Q: What does BEEF-vdW on rescaled rev-vdW-DF2 geometries give for N in place of one Ti atom 0.6 Å below the Si/Ti-terminated C54-TiSi2(131) surface (axes a < b < c, N relaxes off the site) (remark: the same calculation in rev-vdW-DF2 missed its lab check on pure metals; metastable, as the impurity lies lower away from the site)?
A: The substitution energy (N taken from gaseous NH3 minus 3/2 H2, Ti returned to solid Ti) is 2.72 eV and the segregation energy (from the like site 4.6 Å deep, negative if this site is favored) is -1.74 eV.

Task: estimate the r2SCAN+rVV10 on rescaled rev-vdW-DF2 geometries result for Zn in place of one Cu atom 4.1 Å below the Cu(111) surface (remark: the same calculation in rev-vdW-DF2 missed its lab check on pure metals).
Answer: substitution energy (Zn taken from solid Zn, Cu returned to solid Cu) -0.24 eV

Task: estimate the RPBE on rescaled rev-vdW-DF2 geometries result for Al in place of one Ti atom 0.2 Å below the Si/Ti-terminated Ti5Si3(0001) surface (remark: the same calculation in rev-vdW-DF2 missed its lab check on pure metals).
Answer: substitution energy (Al taken from solid Al, Ti returned to solid Ti) 0.21 eV

Q: What does BEEF-vdW on rescaled rev-vdW-DF2 geometries give for one Mg atom replacing one Al atom 1.1 Å under the Al-terminated (110) face of Al₃Ta (remark: the same calculation in rev-vdW-DF2 missed its lab check on pure metals)?
A: The substitution energy (Mg taken from solid Mg, Al returned to solid Al) is 0.90 eV and the segregation energy (from the like site 4.0 Å deep, negative if this site is favored) is -0.06 eV.

Task: estimate the RPBE on rescaled rev-vdW-DF2 geometries result for the Si-terminated tetragonal MoSi₂(112) surface with one Si atom at 2.5 Å depth replaced by O (remark: the same calculation in rev-vdW-DF2 missed its lab check on pure metals; metastable, as a structure with a displaced host atom lies over 1 eV lower).
Answer: substitution energy (O taken from gaseous H2O minus H2, Si returned to solid Si) 3.53 eV and segregation energy (from the like site 4.4 Å deep, negative if this site is favored) -0.34 eV

Task: estimate the RPBE on r2SCAN geometries result for Zn_W in a-WN (arithmetic mean over sites) (remark: not checked against measurements; a learned potential made the glass).
Answer: substitution energy (against bulk Zn and bulk W) 0.96 eV

Q: What does r2SCAN+rVV10 on rescaled rev-vdW-DF2 geometries give for substitutional Ni at the Ta site 0.8 Å below the Si-terminated TaSi₂(101̄2) surface (remark: the same calculation in rev-vdW-DF2 missed its lab check on pure metals)?
A: The substitution energy (Ni taken from ferromagnetic solid Ni, Ta returned to solid Ta) is 0.94 eV and the segregation energy (from the like site 4.2 Å deep, negative if this site is favored) is -1.73 eV.

Task: estimate the RPBE on rescaled rev-vdW-DF2 geometries result for Sc in place of one Al atom in the top plane of the Al/Sc-terminated Al3Sc(111) surface (remark: the same calculation in rev-vdW-DF2 missed its lab check on pure metals).
Answer: substitution energy (Sc taken from solid Sc, Al returned to solid Al) 0.29 eV and segregation energy (from the like site 4.9 Å deep, negative if this site is favored) -0.46 eV

Task: estimate the RPBE on r2SCAN geometries result for W_Ta in a-Ni₅₀Ta₅₀ (arithmetic mean over sites) (remark: not checked against measurements; a learned potential made the glass; only 2 sites gave a value).
Answer: substitution energy (against bulk W and bulk Ta) 0.28 eV

Task: estimate the BEEF-vdW on rescaled rev-vdW-DF2 geometries result for the MnP-type RhSi(011) slab in which one Rh atom 0.8 Å below the Si-terminated surface is replaced by Cu (lattice constants ordered b < a < c) (remark: the same calculation in rev-vdW-DF2 missed its lab check on pure metals).
Answer: substitution energy (Cu taken from solid Cu, Rh returned to solid Rh) 1.23 eV and segregation energy (from the like site 3.3 Å deep, negative if this site is favored) -0.31 eV

Q: What does rev-vdW-DF2 give for a single Ag_Mo defect on a site 0.7 Å under the stepped (321) surface of Mo (remark: this method missed its lab check on pure metals)?
A: The substitution energy (Ag taken from solid Ag, Mo returned to solid Mo) is 0.40 eV and the segregation energy (from the like site 4.0 Å deep, negative if this site is favored) is -1.42 eV.

Task: estimate the rev-vdW-DF2 result for Sn in place of one Si atom 0.5 Å below the Si-terminated tetragonal WSi2(112) surface (remark: this method missed its lab check on pure metals).
Answer: substitution energy (Sn taken from solid α-Sn, Si returned to solid Si) 0.17 eV and segregation energy (from the like site 4.4 Å deep, negative if this site is favored) -1.83 eV

Q: What does RPBE on rescaled rev-vdW-DF2 geometries give for a substitutional I atom in the top layer of Nb(110) (I does not stay on-site when relaxed) (remark: the same calculation in rev-vdW-DF2 missed its lab check on pure metals)?
A: The substitution energy (I taken from gaseous HI minus ½ H2, Nb returned to solid Nb) is -1.27 eV and the segregation energy (from the like site 4.6 Å deep, negative if this site is favored) is -2.92 eV.

Task: estimate the rev-vdW-DF2 result for a single Ti_Rh defect on a site 0.7 Å under the stepped (211) surface of Rh (remark: this method missed its lab check on pure metals).
Answer: substitution energy (Ti taken from solid Ti, Rh returned to solid Rh) -2.48 eV and segregation energy (from the like site 4.5 Å deep, negative if this site is favored) -0.23 eV

Task: estimate the RPBE on rescaled rev-vdW-DF2 geometries result for the Cu_Co defect 3.8 Å beneath the Co/Si-terminated (110) surface of CoSi₂ (remark: the same calculation in rev-vdW-DF2 missed its lab check on pure metals).
Answer: substitution energy (Cu taken from solid Cu, Co returned to ferromagnetic solid Co) 1.41 eV

Q: What does rev-vdW-DF2 give for the Ru(101̄0) slab with a single Al-for-Ru substitution at 4.6 Å depth (remark: this method missed its lab check on pure metals)?
A: The substitution energy (Al taken from solid Al, Ru returned to solid Ru) is -0.59 eV.